Simulation summary

DFT (r2SCAN) gives the (001) surface of NiGe4 (P4/nbm) (10.4 Å film) (remark: doubtful) a DOS within ~0.2 eV of E_F of 0.346 states/eV per atom.
DFT (LDA) predicts that the (100) surface of Ca3Rh (Pnma) (7.6 Å film) (remark: doubtful) has a DOS within ~0.2 eV of E_F of 0.647 states/eV per atom.
vdW-DF-cx gives Ti₃IrCo₂(101̄0) surface (P3̄m1, no. 164) (7.3 Å film) a DOS within ~0.2 eV of E_F of 0.787 states/eV per atom.
AM05 gives the (110) surface of Ni4ZnAl3 (P4/mmm) (8.1 Å film) a DOS within ~0.2 eV of E_F of 0.547 states/eV per atom.